First-principles data

ωB97M-V//ωB97X-D3(BJ) run on gaseous TaF(OH), name: fluoro(hydroxo)tantalum (remark: not checked against measurements; a ground state's spin is unsure) finished: vertical IE = 7.64 eV, adiabatic ionization energy = 7.27 eV, vertical first electron affinity = 1.11 eV, AEA = 1.14 eV, E(neutral) − E(anion) at the anion's equilibrium geometry = 1.16 eV
DFT-HSE06 run on α-quartz SiO2 [P3221], Al on Si's site next to F on O's site, charge -1, spin 1/2, about C1 symmetry (remark: this charge is never the stable one) finished: total aluminum spin population = 0.04 electrons, total fluorine spin population = 0.14 electrons, total oxygen spin population = 0.26 electrons, total silicon spin population = 0.56 electrons
transition-state theory on r2SCAN+rVV10 run on a-HfO2 with an OH site density of 6.7 sites/nm², (cyclopentadienyl)tris(dimethylamido)hafnium adsorbed on a full inhibitor layer of trichloro(propyl)silane (bound by Si(nPr)Cl3 + H* → SiC3H7Cl2* + HCl; 2.5 per nm²), 1.19 nm² cell, gas at 10 Pa (remark: not checked against measurements; one patch of a glass that a learned potential made; with estimated vibrations) finished: log10 of the fractional coverage of physisorbed or chemisorbed intact molecules in equilibrium with the gas at 250 °C, not counting reactions = -8.6
PBEsol on rescaled r2SCAN geometries run on tantalum (Ta) [No. 229], freestanding 1.16 nm thick membrane with (100) surface orientation, made, 7 atomic layers, 300 K, current along [001] (remark: not checked against measurements) finished: G_ball/W = 16.1 G₀/nm, G_ballistic/A = 1.08 ×10¹⁵ S/m², (G_bal/A)/(G_bal/A)_bulk = 0.586, ratio of electrical conductivity to that of the bulk for a common constant relaxation time = 0.467